Calculated properties

formula & space group & theory & net moment [μB per atom] \\
\hline
triclinic KRu(PO4)2 & No. 2 & r²SCAN & 0.00 \\
Ti3Mn4Ga & P4/mmm & r²SCAN & 0.00 \\
tetragonal CrTi4N5 & No. 139 & r²SCAN & 0.23 \\
monoclinic Cr2Rh8Pt & No. 12 & r²SCAN & 0.00 \\
MnGeSe3 & R-3 & r²SCAN+rVV10 & 0.80 \\
orthorhombic ZrCoB4 & No. 55 & r²SCAN & 0.00 \\
rhombohedral SrNi3(CO3)4 & No. 155 & r²SCAN+U & 0.10 \\
LiCeSn2Br8 & P2/m & r²SCAN+U & 0.08 \\
Fe3Pd12Ga & P4/mmm & r²SCAN & 0.84 \\
tetragonal SrCa2InO & No. 123 & r²SCAN+rVV10 & 0.00 \\
rhombohedral Zr3Co8Ga & No. 160 & r²SCAN & 0.78 \\
FePdPt2O6 & Cmmm & r²SCAN+U & 0.00 \\
monoclinic Zr2FeSb & No. 11 & r²SCAN & 0.00 \\
orthorhombic BaGd2Se4 & No. 62 & r²SCAN+rVV10 & 0.50 \\
Rb3USb3Se8 & R-3m & r²SCAN+rVV10 & 0.00 \\
monoclinic Na3Pa2NpSe6 & No. 12 & r²SCAN+rVV10 & 0.67 \\
Tl-1212 TlSr2YCu2O7 & - & r²SCAN+U & 0.00 \\
monoclinic PuBO3 & No. 11 & r²SCAN+U & 0.00 \\
hexagonal GdNiP & No. 194 & r²SCAN & 2.43 \\
MnGe2O6 & P42/mnm & r²SCAN+U & 0.33 \\
trigonal CsRbNpF6 & No. 163 & r²SCAN+U & 0.33 \\
Rb2CuCl5 & I4mm & r²SCAN+rVV10 & 0.00 \\
Ag3PdF6 & P21/c & r²SCAN & 0.10 \\
trigonal KMn2SnBr8 & No. 147 & r²SCAN+U+rVV10 & 0.75 \\
triclinic Mn3Cr2Ti(PO4)6 & No. 1 & r²SCAN+U & 0.19 \\
monoclinic MgNi2O4 & No. 8 & r²SCAN+U & 0.10 \\
tetragonal LaCeCu2Bi2Sb2 & No. 99 & r²SCAN+rVV10 & 0.00 \\
rhombohedral Y2CoNi3 & No. 166 & r²SCAN & 0.00 \\
monoclinic AgUCl6 & No. 12 & r²SCAN+rVV10 & 0.00 \\
tetragonal SrCu4TiO(PO4)4 & No. 90 & r²SCAN+U & 0.00 \\
orthorhombic PuI2Br & No. 71 & r²SCAN+rVV10 & 1.25 \\
tetragonal YCoSi & No. 129 & r²SCAN & 0.00 \\